Calculated properties

Formula & Symmetry & Method & Remark & Result \\
\hline
Ti-In compound Ti4In3 & P6/mmm & DFT (r2SCAN) & - & elastic constant (C11) 194 GPa; elastic constant (C12) 44.2 GPa; elastic constant (C13) 49.4 GPa; elastic constant (C33) 196 GPa; elastic constant (C44) 71.0 GPa \\
thallium strontium uranium sulfide (Tl3Sr2US6) & C2/m & r²SCAN+rVV10 & - & elastic constant (C44) 23.3 GPa; elastic constant (C55) 25.6 GPa; elastic constant (C66) 22.6 GPa; elastic constant (C15) -7.9 GPa; elastic constant (C25) 8.6 GPa; elastic constant (C35) 1.2 GPa \\
Zr-Pd-Pt compound Zr2PdPt & Pmn21 & DFT (r2SCAN) & - & elastic constant (C11) 230 GPa; elastic constant (C12) 131 GPa; elastic constant (C13) 156 GPa; elastic constant (C22) 174 GPa; elastic constant (C23) 143 GPa; elastic constant (C33) 216 GPa \\
D-type Ho2S3 & - & DFT (r2SCAN) & - & elastic constant (C11) 140 GPa; elastic constant (C12) 44.2 GPa; elastic constant (C13) 58.4 GPa; elastic constant (C22) 126 GPa; elastic constant (C23) 45.5 GPa; elastic constant (C33) 111 GPa \\
Y6GeP2S3 & C2/m & DFT (r2SCAN) & - & elastic constant (C44) 85.0 GPa; elastic constant (C55) 51.5 GPa; elastic constant (C66) 49.4 GPa; elastic constant (C15) 17.8 GPa; elastic constant (C25) -8.2 GPa; elastic constant (C35) -5.8 GPa \\
CaGeF6 & R-3 & DFT (r2SCAN) & - & elastic constant (C15) -10.7 GPa \\
C10H22O4SeSn2 & P-1 & r²SCAN+rVV10 & - & elastic constant (C11) 19.9 GPa; elastic constant (C12) 8.4 GPa; elastic constant (C13) 9.5 GPa; elastic constant (C22) 32.3 GPa; elastic constant (C23) 8.4 GPa; elastic constant (C33) 13.9 GPa \\
KH3P2O6 & P21/c & DFT (r2SCAN) & - & elastic constant (C44) 8.2 GPa; elastic constant (C55) 9.1 GPa; elastic constant (C66) 11.9 GPa; elastic constant (C15) 2.0 GPa; elastic constant (C25) 0.9 GPa; elastic constant (C35) 0.6 GPa \\
Sc6GeSe5 & C2/m & DFT (r2SCAN) & - & elastic constant (C44) 65.4 GPa; elastic constant (C55) 65.2 GPa; elastic constant (C66) 51.3 GPa; elastic constant (C15) -19.0 GPa; elastic constant (C25) 19.1 GPa; elastic constant (C35) 0.2 GPa \\
ZrAuZn & P-6m2 & DFT (r2SCAN) & - & elastic constant (C11) 254 GPa; elastic constant (C12) 100 GPa; elastic constant (C13) 86.6 GPa; elastic constant (C33) 163 GPa; elastic constant (C44) 35.8 GPa \\
strontium nickel silver germanide (SrNiAgGe) & P4/nmm & DFT (r2SCAN) & - & elastic constant (C11) 86.1 GPa; elastic constant (C12) 25.3 GPa; elastic constant (C13) 41.7 GPa; elastic constant (C33) 64.1 GPa; elastic constant (C44) 9.8 GPa; elastic constant (C66) 26.5 GPa \\
sodium vanadium hydride (Na6VH8) & Fm-3m & DFT (r2SCAN) & - & elastic constant (C11) 51.2 GPa; elastic constant (C12) 15.3 GPa; elastic constant (C44) 21.7 GPa \\
titanium nickel silicide (Ti3Ni4Si4) & Immm & DFT (r2SCAN) & - & elastic constant (C11) 326 GPa; elastic constant (C12) 123 GPa; elastic constant (C13) 111 GPa; elastic constant (C22) 320 GPa; elastic constant (C23) 101 GPa; elastic constant (C33) 376 GPa \\
Mg-Ir-Al compound MgIrAl2 & Cmcm & DFT (r2SCAN) & - & elastic constant (C44) 31.2 GPa; elastic constant (C55) 72.1 GPa; elastic constant (C66) 59.3 GPa \\
Cu3Ag & P4/mmm & DFT (r2SCAN) & - & elastic constant (C11) 194 GPa; elastic constant (C12) 98.7 GPa; elastic constant (C13) 135 GPa; elastic constant (C33) 151 GPa; elastic constant (C44) 75.3 GPa; elastic constant (C66) 44.4 GPa \\
InHf4N3 & P63/mmc & DFT (r2SCAN) & - & elastic constant (C11) 369 GPa; elastic constant (C12) 114 GPa; elastic constant (C13) 128 GPa; elastic constant (C33) 306 GPa; elastic constant (C44) 131 GPa \\
La2US5 & Pnma & DFT (r2SCAN) & - & elastic constant (C44) 42.4 GPa; elastic constant (C55) 33.6 GPa; elastic constant (C66) 41.8 GPa \\
Ba2TiSeS3 & Immm & r²SCAN+rVV10 & - & elastic constant (C44) 23.9 GPa; elastic constant (C55) 22.9 GPa; elastic constant (C66) 30.0 GPa \\
Fe7O8 & P-1 & r²SCAN+U & - & elastic constant (C45) 2.1 GPa; elastic constant (C46) 3.2 GPa; elastic constant (C56) 6.2 GPa \\
RbHB2P2O9 & P21/c & DFT (r2SCAN) & - & elastic constant (C44) 25.7 GPa; elastic constant (C55) 25.6 GPa; elastic constant (C66) 38.1 GPa; elastic constant (C15) 3.9 GPa; elastic constant (C25) 3.2 GPa; elastic constant (C35) -1.6 GPa \\
monoclinic Dy2O3 & C2/m & DFT (r2SCAN) & - & elastic constant (C11) 208 GPa; elastic constant (C12) 137 GPa; elastic constant (C13) 93.0 GPa; elastic constant (C22) 286 GPa; elastic constant (C23) 102 GPa; elastic constant (C33) 318 GPa \\
yttrium copper manganese sulfide (Y4Cu6MnS10) & P-1 & DFT (r2SCAN) & - & elastic constant (C11) 127 GPa; elastic constant (C12) 65.0 GPa; elastic constant (C13) 63.8 GPa; elastic constant (C22) 166 GPa; elastic constant (C23) 63.6 GPa; elastic constant (C33) 133 GPa \\
BaCrP2O7 & P-1 & r²SCAN+U & - & elastic constant (C44) 26.2 GPa; elastic constant (C55) 24.0 GPa; elastic constant (C66) 11.7 GPa; elastic constant (C14) 2.5 GPa; elastic constant (C15) -1.3 GPa; elastic constant (C16) -6.1 GPa \\
RbKCO3 & C2/c & DFT (r2SCAN) & elastically unstable & elastic constant (C44) -1.7 GPa; elastic constant (C55) 11.9 GPa; elastic constant (C66) 27.0 GPa; elastic constant (C15) -10.9 GPa; elastic constant (C25) -3.9 GPa; elastic constant (C35) -1.4 GPa \\